Computed values

BC* → B* + C* on NbSi2(10-12) (Si-terminated) was studied in rev-vdW-DF2 (remark: not checked against measurements), where its energy of reaction with all species adsorbed separately equals 0.41 eV. Within r²SCAN+rVV10, monoclinic ZrO2 (P21/c) alloyed with Sc and Nb at 6.25% and 6.25% of the metal sites, respectively (cell and ions relaxed to zero stress, single Zr28Sc2Nb2O64 SQS cell) (remark: not checked against measurements) is found to have a pseudocubic short-axis length of 5.111 Å, a second-longest pseudocubic lattice parameter of 5.216 Å and a longest cell edge in the pseudocubic setting of 5.276 Å.